{"compound": "GaMg2AgTe4", "space_group": "#121", "method": "HSE", "theoretical E_g^dir [eV]": 2.18, "theoretical electronic band gap E_g with SOC included [eV]": 1.94}
{"compound": "Fe5Tc", "space_group": "#123", "method": "r²SCAN", "volume [Å^3/atom]": 12.1}
{"compound": "CsSrSiO4H", "space_group": "#4", "system": "(11-1) facet", "method": "r²SCAN", "E_surf [J m-2]": 0.31}
{"compound": "IrMnHf2", "space_group": "#225", "method": "Eliashberg theory (on r²SCAN's linear response, with PBEsol's spin-orbit correction)", "Sommerfeld coefficient γ (r2SCAN, SOC-corrected where applicable) [mJ/(mol K²)]": 1.18, "anisotropic Eliashberg Tc with the r2SCAN functional (incl. SOC correction, if any) [K]": 0.0, "λ_ep (r2SCAN, with any SOC correction)": 0.06, "r2SCAN superconducting transition temperature from isotropic Eliashberg theory including any spin-orbit correction [K]": 0.0, "electron–phonon coupling constant times mean square phonon energy [meV²]": 30.9, "α²F-weighted log-average phonon energy from r2SCAN, including any correction for SOC [meV]": 18.7}
{"compound": "VPaO5", "space_group": "#15", "system": "(100) facet", "method": "r²SCAN+rVV10", "E_surf [J m-2]": 0.90}
{"compound": "Fe2GeO4", "space_group": "Fd-3m", "method": "HSE", "remark": "without scattering by spins, k-mesh untested", "HSE06 lattice thermal conductivity in the a direction at room temperature from the phonon BTE [W/mK]": 11.88, "κ_lat along the b axis at room temperature from the phonon Boltzmann equation in HSE06 [W/mK]": 11.88, "HSE06 κ_ph(300 K) along the crystallographic c axis from the Peierls–Boltzmann equation [W/mK]": 10.77, "average isotopically pure lattice thermal conductivity at room temperature (BTE, HSE06) [W/mK]": 11.60, "largest principal value of the lattice thermal conductivity tensor at room temperature (HSE06, phonon BTE) [W/mK]": 11.88}
{"compound": "GaKSb4", "space_group": "#62", "method": "r²SCAN+rVV10", "volume [Å^3/atom]": 32.4}
{"compound": "AlInZn3O6", "space_group": "#160", "method": "AMSET without the carriers' screening of phonons (r²SCAN's bands fitted to HSE06's, with spin-orbit coupling)", "relative contribution of polar optical phonons to electron scattering in the pure crystal at 900 K [%]": 98, "AMSET n-type PF_best/PF_worst at 900 K and the optimal doping for the best axis": 9.6, "(S²σ)_max along the best-performing axis (n-type, T = 900 K, AMSET) [μW/(cm K²)]": 3.0, "σ (AMSET, n_e = 10¹⁹ cm⁻³, T = 900 K) [S/cm]": 21, "μ_e (n = 10¹⁹ cm⁻³, 900 K, AMSET) [cm² V⁻¹ s⁻¹]": 13}